DFT results

[DFT-r2SCAN] BaPt2Zn3 in #63: shear modulus = 26 GPa, Young's modulus = 71 GPa
[DFT-PBE] neodymium tetraboride in #127: shear modulus = 153 GPa, Young's modulus = 355 GPa
[DFT-r2SCAN] Ti4CoNi in #123: shear modulus = 71.6 GPa, Young's modulus = 185 GPa
[DFT-r2SCAN] Ca3Ge2P4 in P21/c: shear modulus = 42 GPa, Young's modulus = 101 GPa
[r2SCAN+rVV10] CsK(ClO4)2 in #166: shear modulus = 8 GPa, Young's modulus = 21 GPa
[DFT-r2SCAN] Mo4SbAs3 in Pm: shear modulus = 77 GPa, Young's modulus = 201 GPa
[DFT-r2SCAN] Li2Si3C3 in #156: shear modulus = 53 GPa, Young's modulus = 125 GPa
[DFT-PBE] FeCoBeSi in #129: shear modulus = 131 GPa, Young's modulus = 330 GPa